With DLPNO-CCSD(T)/CBS//B3LYP-D4 plus ωB97M-V/SMD solvation, we obtain for HF attack on cluster-modeled low-k organosilicate (Si(OH)F2-CH3) in water with Si-C bond rupture (explicit solvation by 3 further H2O, 1 mol dm⁻³ etchant, by an associative mechanism) (remark: this method missed its lab check) a Gibbs energy barrier at 25 °C (largest rise from the reactants or any minimum reached first) of 156.2 kJ/mol and a log10 of the Eyring rate per bond in s⁻¹ (25 °C, 1 mol/L of etchant) of -14.6.
Calculations on the homogeneous gas reaction in which TiBr4 and Al(C2H5)3 swap ligands to yield Ti(C2H5)Br3 and Al(C2H5)2Br with ωB97X-D3(BJ) yield a transition-state entropy at 298 K and 1 bar (relative to the separated reactants, singlet path, step 1 of 2) of -193.0 J/(mol K) and a zero-point contribution to the transition-state enthalpy (relative to the separated reactants, singlet path, step 1 of 2) of 5.4 kJ/mol.
Calculations on the rutile phase of TiO2 ((111) film at -3% biaxial strain, space group Cm, the ideal rutile cell's axes a ≤ b) with r2SCAN+rVV10 (remark: not checked against measurements; functionals disagree on how polar it is; the cell is polar, so this may be a frozen ferroelectric's response; undoped rutile TiO2 comes out much too soft) yield an ionic polarization from formal charges of 6.8 μC/cm².
Calculations on the reaction AlCl2* → AlCl* + Cl* on Mo(111) with harmonic transition-state theory on r2SCAN+rVV10//rev-vdW-DF2 (remark: the same calculation in rev-vdW-DF2 missed its lab check on barriers) yield a log10 of the forward rate constant in s⁻¹ (200 °C) of 10.6, a log10 of the forward rate constant in s⁻¹ (300 °C) of 10.9, a log10 of the forward rate constant in s⁻¹ (400 °C) of 11.2 and a log10 of the backward rate constant in s⁻¹ (300 °C, per site at unit coverages) of 7.5.
With transition-state theory on optB88-vdW//r2SCAN+rVV10, we obtain for ethanol adsorbed on amorphous Si3N4 with 4.3 NH2 and 4.3 NH per nm² (1.16 nm² cell) (remark: not checked against measurements; one patch of a glass that a learned potential made; the slab has a lower form) a Arrhenius activation energy of molecular desorption (250 °C) of 0.80 eV, a log10 of the rate constant of molecular desorption in s⁻¹ (150 °C) of 7.1, a log10 of the rate constant of molecular desorption in s⁻¹ (250 °C) of 8.9, a log10 of the rate constant of molecular desorption in s⁻¹ (350 °C) of 10.1 and a log10 of the rate constant of molecular desorption in s⁻¹ (450 °C) of 11.0.
Calculations on the reaction O-[C3H9Si]* + Ru(EtCp)2 → O-Ru(EtCp)* + [C3H9Si]EtCp (Ru(EtCp)2 = bis(ethylcyclopentadienyl)ruthenium) at a full inhibitor layer of (dimethylamino)trimethylsilane (bound by SiMe3(NMe2) + H* → SiC3H9* + C2H7N; 2.5 per nm²), less one molecule per cell, on disordered RuO2 layer on Ru(0001), with 3.8 OH per nm² (a model of ruthenium's native oxide) (1.57 nm² periodic slab, gas held at 10 Pa) with transition-state theory on rev-vdW-DF2//r2SCAN+rVV10 (remark: not checked against measurements; a structure isn't fully relaxed; from a constrained structure, not a true saddle; its electronic state is in doubt; one patch of a glass that a learned potential made; other bonds change too; with estimated vibrations) yield a log10 of the rate constant of the reaction from the adsorbed state in s⁻¹ (250 °C) of -22.0.
With r2SCAN-D4//ωB97X-D3(BJ), we obtain for the gas-phase oxidative addition IrCp(CO) + SiH2Cl2 → Ir(SiH2Cl)CpCl(CO) (remark: the same calculation in ωB97M-V missed its lab check on transition metals' reaction enthalpies; strong spin-orbit coupling is left out) a reaction enthalpy at 298 K of -206.5 kJ/mol.
With rev-vdW-DF2, we obtain for the reaction Ir(EtCp)(cod)* → Ir(EtCp)* + cod* on Si-terminated IrSi(011) (axes b < a < c) (cod: 1,5-cyclooctadiene) (remark: this method missed its lab check; the path may rise further; the barrier may be far too high, as the path may not begin at the reactant's lowest pose; only an estimate, as no saddle converged) an activation barrier from the adsorbed reactant of 0.75 eV and an energy of the transition state relative to the gas-phase reactant of -0.63 eV.
Calculations on the F_O defect in a-In-Zn-O (In/Zn = 1/5) (on the site of a host O formerly bound to Zn (1.95 Å), Zn (1.96 Å), Zn (1.96 Å) and Zn (2.01 Å)) with DD-PBE0 (remark: a learned potential made the glass; not checked against measurements; one site in one model) yield a reaction energy of filling the O vacancy (negative if favourable) (from ½F2, charge 0 when empty and +1 when filled, Fermi level at the conduction band minimum) of -4.19 eV and a reaction energy of filling the O vacancy (negative if favourable) (from ½F2, charge +2 when empty and +1 when filled, Fermi level at the conduction band minimum) of -4.11 eV.
Calculations on the reaction [C2H5O]* + MoO2Cl2 → Cl* + [C2H5O]MoO2Cl at a full inhibitor layer of ethanol (bound by EtOH + OH* → C2H5O* + H2O; 3.4 per nm²) on amorphous WO3 with 4.1 OH/nm² (model of the native oxide on W) (supercell area of 1.46 nm²) with HSE06-D3(BJ)//r2SCAN+rVV10 (remark: not checked against measurements; from a constrained structure, not a true saddle; one patch of a glass that a learned potential made; the products lie above the transition state) yield a transition-state energy (relative to the separated reactants) of 0.84 eV.
Calculations on substitutional Zn on the Ga site in zincblende gallium monoarsenide (F-43m) (using elemental reference phases for the atomic chemical potentials) with rev-vdW-DF2 with HSE06 band edges (remark: not checked against measurements) yield a formation energy with Fermi level in mid gap of 0.28 eV and a most stable charge with Fermi level in mid gap of -1 e.
With DFT (PBEsol), we obtain for wurtzite-structure AlN containing 25 at.% zinc and 25 at.% tin relative to total cations (single-domain, fully relaxed Al24Zn12Sn12N48 supercell, one special quasi-random structure) (remark: not checked against measurements; the gap is narrow, which makes responses unsure) a piezoelectric constant e33 of 1.34 C/m², a piezoelectric constant e31 of -0.59 C/m², a piezoelectric constant e15 of -0.40 C/m² and a piezoelectric constant e31,f of a clamped film of -1.02 C/m².
With DFT (PBEsol), we obtain for a 2-atom Ir cluster on TiN(111), with a full layer of O in the places of the next N, and H on one O in three (unreacted with the surface) (remark: the same calculation in r2SCAN+rVV10 missed its lab check; rests on an intact structure that is metastable against reacting with the surface; an idealized termination) an energy of the heaped or upright form less the flat-lying form of 0.30 eV.
Calculations on interstitial N in a stack of monoclinic HfO2(010) between W(110) electrodes with 5.6 more O per nm² (1.7 Å from the terminating plane of the electrode at interface 1, density per area 9.4×10¹³ cm⁻²) with hybrid DFT (HSE06) (remark: one site in one model; the defect moves or rebonds away from this site; only its sign was checked against measurements) yield a shift of the electron barrier (positive if the effective work function rises) of 0.11 eV.
With ωB97X-D3(BJ), we obtain for gaseous IrOBr⁻ (doublet, anion of: bromooxoiridium) (remark: a ground state's spin is unsure) a harmonic wavenumber (mode 1 of 3 in ascending order) of 101 cm-1, a harmonic wavenumber (mode 2 of 3 in ascending order) of 237 cm-1 and a harmonic wavenumber (mode 3 of 3 in ascending order) of 964 cm-1.
Calculations on the gas-phase reaction Nb((CH3)3CN)(N(CH3)2)3 → Nb(N(CH3)2)3 + (CH3)3CN with a collision-limit estimate on ωB97M-V//PBE0-D3(BJ) with Lindemann falloff (remark: not checked against measurements; unsure, as CCSD(T) disagrees; a species has a lower, rearranged form) yield a log10 of an upper bound on the rate constant in s⁻¹ (300 °C, in 100 Pa of N2) of -28.4.